Calculated properties

Gd- and Ta-codoped o-ZrO2 (Pca2₁), Gd at 3.12% and Ta at 3.12% of the cation sublattice, zero stress, single Zr30GdTaO64 SQS cell, homogeneous polarization switching with polar and spacer layers interchanged; HSE06 on r²SCAN+rVV10 geometries (remark: the band's highest image may be no saddle; another path to the same state is lower; 4f levels left out); calculated electronic band gap (at the transition state) 5.86 eV
the gas-phase dissociative electron attachment e⁻ + ZrF2(OH) → ZrF(OH)⁻ + F; CCSD(T)//ωB97X-D3(BJ) (remark: not checked against measurements); thermochemical threshold E_th(0 K) 6.04 eV
titanium disilicide [Fddd], Mn substitutional on Si; optB86b-vdW on r²SCAN geometries; local magnetic moment on Mn 2.67 Bohr magnetons
m-zirconium oxide, oxygen–zirconium divacancy, charge -1, spin 1/2, on the O site with 3 Zr at a mean 2.09 Å, about C1 symmetry, nucleus: Zr with 7 O at 2.04 to 2.28 Å, 4.55 Å from the atom with the most spin; r²SCAN on HSE06 geometries (remark: this charge is never the stable one; the isotropic part is numerically unsure by about 3 MHz; the isotropic part lacks core polarization; in a test radical the isotropic part was over 25% off the all-electron value); isotropic hyperfine parameter a for zirconium-91 -1.82 MHz
a-InGaZnO4 (cooling rate 270 K/ps), O atom (neighbours Ga at 1.81 Å (which has 4 O), Ga at 1.82 Å (4 O), Zn at 2.00 Å (4 O); 2.37 Å from the defect) at an O vacancy (charge +2; the missing O was bonded to 1 In, 1 Ga and 1 Zn; nearest metals Zn at 2.0 Å, In at 2.3 Å, Ga at 2.5 Å, Zn at 3.1 Å and In at 3.3 Å); r²SCAN with a full core hole (remark: such values missed their lab check; a learned potential made the glass); O K-edge XAS onset shift vs. the same atom in the defect-free structure 0.23 eV; O K-edge absorption centroid shift relative to the same atom without the defect 0.20 eV
tetragonal P42/nmc phase of HfO2 with Gd (12.5% of cation sites) and Ce (6.25% of cation sites), charge-balanced by vacancies on 3.12% of the O sublattice, relaxed lattice parameters and positions (zero stress), one Hf26Gd4Ce2O62 SQS, no configurational averaging; r²SCAN+rVV10 (remark: the tetragonal cell is distorted, and is tetragonal only on average); effective coordination of Gd atoms 7.2; d_mean(Gd), bond length 2.339 Å; effective coordination of Hf atoms 6.6; d_mean(Hf), bond length 2.131 Å; effective coordination of Ce atoms 7.4; d_mean(Ce), bond length 2.329 Å
AlN(0001) with every outermost Al atom capped, 75% by NH2 and 25% by NH3, reaction N-H* + MoOCl4 → N-MoOCl3* + HCl, cell footprint 1.00 nm²; rev-vdW-DF2//r²SCAN+rVV10 (remark: r2SCAN+rVV10 missed its lab check on barriers; other bonds change too; the polar slab has an unscreened field); E_TS relative to the separated reactants 0.03 eV
the first intermediate in the aqueous cleavage of the Si-O bond of Si(OH)3-OPO(OH)2 (a cluster model of phosphosilicate glass) by acid hydrolysis with H3O⁺, 3 further explicit waters, etchant at 1 mol/L, associative path; at this point: adduct; B3LYP-D4/C-PCM; Si-O bond distance (bond to the leaving group) 1.742 Å